Simulation summary

Crystal; Case; Functional; Remark; Result
bare (100) face of TiN; "H2 adsorbed on a full inhibitor layer of thiophene (bound by thiophene → C4H3S* + ½ H2; 3.9 per nm²), lateral cell area: 1.78 nm²"; r2SCAN+rVV10; -; "difference in cell dipole moment, after minus before adsorption (positive if its positive end points outward) 0.05 e Å; work-function shift on adsorption -0.06 eV; zero-point energy (ZPE) contribution to the adsorption energy 0.13 eV; adsorption entropy ΔS_ads at 250 °C and 1 bar, harmonic approximation -109 J/(mol K)"
amorphous HfO2 with no terminating surface groups; MoF6 adsorbed, lateral cell area: 1.19 nm²; r2SCAN+rVV10; "a lower, reacted state exists; includes a rearrangement of the surface; one patch of a glass that a learned potential made"; "difference in cell dipole moment, after minus before adsorption (positive if its positive end points outward) -0.47 e Å; zero-point energy (ZPE) contribution to the adsorption energy 0.05 eV; adsorption entropy ΔS_ads at 250 °C and 1 bar, harmonic approximation -186 J/(mol K)"